Computed values

Task: estimate the r²SCAN+rVV10 result for In$_2$IClBr$_4$ in P1 (remark: doubtful: it includes the strain energy of another functional's geometry).
Answer: E$_{form}$ -1.20 eV per atom

Task: estimate the rMS-RPBEl result for calcium copper nickel phosphide (CaCuNiP$_2$) in I-4m2.
Answer: E$_{form}$ -0.66 eV per atom

Task: estimate the PBEsol result for barium zinc bismuth bromide (BaZnBiBr) in R-3m.
Answer: E$_{form}$ -1.06 eV per atom

Q: What does r2SCAN give for zirconium hafnium nitride (ZrHf$_3$N$_4$) in I4/mmm?
A: The E$_{form}$ is -1.90 eV per atom.

Q: What does HSE06 give for Bi$_3$Tl$_3$Se$_2$STe$_3$ in Cm?
A: The E$_{form}$ is -0.39 eV per atom.

Task: estimate the LDA result for Rb$_3$AsSe$_4$ in I-43m.
Answer: E$_{form}$ -0.78 eV per atom

Task: estimate the PBEsol result for Ge5Si2C in P3m1.
Answer: E$_{form}$ 0.28 eV per atom

Task: estimate the HSE06 result for WGeSi in Fdd2.
Answer: E$_{form}$ 0.03 eV per atom

Q: What does PET-OMAD-S+D3(BJ) (machine-learned potential) give for BeZn3Se4 in P-43m?
A: The E$_{form}$ is -0.63 eV per atom.

Q: What does r2SCAN give for magnesium zinc platinum oxide (MgZnPtO$_4$) in Imma?
A: The E$_{form}$ is -1.65 eV per atom.

Q: What does LDA give for nickel aluminum germanide (Ni$_4$AlGe$_3$) in Im-3m?
A: The E$_{form}$ is -0.27 eV per atom.

Task: estimate the PBEsol result for nickel copper arsenide (NiCuAs) in P4/nmm.
Answer: E$_{form}$ -0.16 eV per atom